r2SCAN, with independent particles predicts that Re3CO in P-3m1 has a k_film(365 nm) of 2.13 and a Re(ñ) of the film at 365 nm of 4.10.
r2SCAN+rVV10 with the gap of HSE06, with independent particles predicts that CoSiSe in P21/c has a k_film(365 nm) of 2.27 and a Re(ñ) of the film at 365 nm of 4.45.
r2SCAN, with independent particles predicts that LaY3SnSb3 in Pm-3m has a k_film(365 nm) of 1.91 and a Re(ñ) of the film at 365 nm of 2.71.
r2SCAN, with independent particles gives CuGe3Si in R-3m a k_film(365 nm) of 2.20 and a Re(ñ) of the film at 365 nm of 3.87.
r2SCAN, with independent particles gives Re8CuAl5 intermetallic in P4/nmm a k_film(365 nm) of 3.27 and a Re(ñ) of the film at 365 nm of 4.19.
r2SCAN, with independent particles gives TaNbNi4Zn2 intermetallic in P4/mmm a k_film(365 nm) of 3.06 and a Re(ñ) of the film at 365 nm of 3.51.
r2SCAN, with independent particles predicts that HfRe2B (hafnium rhenium boride) in Cmcm has a k_film(365 nm) of 2.96 and a Re(ñ) of the film at 365 nm of 3.58.
r2SCAN, with independent particles gives rock-salt ScAs in Fm-3m a k_film(365 nm) of 2.16 and a Re(ñ) of the film at 365 nm of 2.92.